Calculations on HfNi5RuZn (space group Amm2) with r2SCAN yield an average distance d_avg from Ru to the 12 nearest atoms of 2.599 Å.

With r2SCAN, we obtain for Fe substituting for Cu in Cu2CdSnTe4 (space group I-42m) (1 in 8) a total spin moment per cell of 3.074 Bohr magnetons and a maximum site-projected spin moment of 3.015 Bohr magnetons.

Calculations on the (010) surface plane of monoclinic ScBiS2 (space group C2/c) (5.5 Å film) with HSE06 yield a calculated electronic band gap of 0.5 eV.

Calculations on a Rh_Ge center in L12 Ni3Ge (1 in 8) with LDA (remark: doubtful: it includes the strain energy of another functional's geometry) yield a ΔE_sub of 2.3 eV.

With GAM, we obtain for a (110) surface slab of Nb8Mo (about 14 Å thick) a work function of 4.4 eV.

With HSE06, we obtain for a neutral Y vacancy in YNi4In (space group F-43m) (24-atom cell) a D(E) averaged from about 0.4 eV below to about 0.4 eV above EF of 0.499 states/eV per atom.

With PBEsol, we obtain for the (100) surface plane of monoclinic MgAl2GeO6 (space group C2/c) (7.9 Å film) a nearest-neighbor distance averaged over all atoms of 1.779 Å, a geometric slab thickness excluding atomic radii of 7.102 Å and a minimum nearest-neighbour distance of 1.705 Å.

Calculations on a S_As center (site 1 of 2) in rhombohedral InAl4As2Sb3 (space group R3m) (25% S) with r2SCAN yield a calculated gap between the highest occupied and lowest unoccupied levels of 0.000 eV.

Calculations on Ca substituting for K (site 1 of 2) in K4Ta3NbO12 (space group R-3m) (1 in 8) with r2SCAN yield a ΔE_sub of -1.7 eV.

With r2SCAN, we obtain for the (110) surface of TiPdNiSn (space group F-43m) (11.0 Å film) a D(E) averaged from about 0.2 eV below to about 0.2 eV above EF of 0.840 states/eV per atom.

With HISS+SOC, we obtain for the (100) surface plane of tetragonal Hg2SeTe (space group P-4m2) (20.2 Å film) a calculated min. direct gap of 0.534 eV.

With TASK, we obtain for the (110) surface plane of cubic ZrNbRu2 (space group Fm-3m) (4.5 Å film) a calculated electronic band gap of 0.0 eV.

Calculations on a Pb_K center in orthorhombic RbKZnGe (space group Amm2) (1 in 8) with HSE06 yield a maximum site-projected spin moment of 0.099 Bohr magnetons.

With r²SCAN+rVV10, we obtain for the (001) surface plane of tetragonal TiTa (space group P4/nmm) (19.3 Å film) a D(E) averaged from about 0.2 eV below to about 0.2 eV above EF of 1.590 states/eV per atom.

Calculations on H substituting for O (site 3 of 7) in Al2Ti2GeO9 (space group C2/m) (1 in 18) with MACE-MPA-0 (machine-learned potential) yield a ΔE_sub of 2.3 eV.

Calculations on Se substituting for P (site 4 of 5) in In4Al2P5Sb (space group P1) (1 in 10) with HSE06 yield a calculated largest gap near EF of 0.922 eV and a calculated gap between the highest occupied and lowest unoccupied levels of 0.000 eV.

Calculations on a B_O center in monoclinic MgY3O (space group C2/m) (1 in 7) with r2SCAN yield a ΔE_sub of 5.9 eV.

With HSE06, we obtain for a (0001) surface slab of VSn2 (about 7 Å thick) a magnetization M of 1.0 Bohr magnetons per atom.

Calculations on orthorhombic CaY5Ag3 (space group Amm2) with HSE06 (remark: doubtful: it includes the strain energy of another functional's geometry) yield a formation enthalpy of -0.2 eV/atom.

Calculations on a Mg_Si center (site 3 of 7) in 21R-carborundum (14.3% Mg) with r2SCAN yield a calculated gap between the highest occupied and lowest unoccupied levels of 0.000 eV.

Calculations on CdZnS2 (space group I-42d) with vdW-DF-cx (remark: doubtful: it includes the strain energy of another functional's geometry) yield a formation enthalpy of -0.8 eV/atom.

With vdW-DF-cx, we obtain for the (110) surface plane of tetragonal MnPt4Ni5 (space group P4/m) (8.4 Å film) a calculated electronic band gap of 0.0 eV.

Calculations on LiYI4 (space group P2/m) with LDA yield a hole effective mass (harmonic mean over directions) of 0.660 mₑ.

Calculations on monoclinic Ba3Sr2SnS6 (space group C2) with PBEsol (remark: doubtful) yield a hole effective mass (harmonic mean over directions) of 1.326 mₑ.

Calculations on a V_Sn⁰ center (site 1 of 3) in monoclinic MgSn3Zn2O6 (space group Cm) (24-atom cell, from the pure elements) with r²SCAN+rVV10 yield an energy of formation of 5.2 eV.

With r2SCAN, we obtain for the (001) surface plane of tetragonal Nb2W (space group I4/mmm) (14.6 Å film) a work function of 3.9 eV.

With BEEF-vdW, we obtain for a V_Si⁰ center in monoclinic Cr2Si2O7 (space group C2/m) (33-atom cell) (remark: not the ground state) a calculated largest gap near EF of 0.274 eV and a calculated gap between the highest occupied and lowest unoccupied levels of 0.136 eV.

With r2SCAN, we obtain for the (0001) surface plane of trigonal TaAlSi (space group P3212) (9.0 Å film) a surface energy of 2.1 J m⁻².

With r2SCAN, we obtain for a Zn_In center in tetragonal Ti2MnIn (space group P4/mmm) (1 in 8) a ΔE_sub of -0.1 eV.

With r²SCAN+D3(BJ)-ATM, we obtain for the (010) surface plane of orthorhombic Ba2AuCu (space group Amm2) (9.1 Å film) (remark: doubtful) a D(E) averaged from about 0.2 eV below to about 0.2 eV above EF of 0.821 states/eV per atom.

Calculations on monoclinic YGaI4 (space group C2/m) with rVV10 yield a min. optical phonon freq. at Γ (imag. as negative) of 34.38 cm^-1.

Calculations on a neutral Mg-on-Cu antisite (site 4 of 4) in Mg3YCu8 (space group Cm) (36-atom cell) with LDA yield a D(E) averaged from about 0.4 eV below to about 0.4 eV above EF of 0.447 states/eV per atom.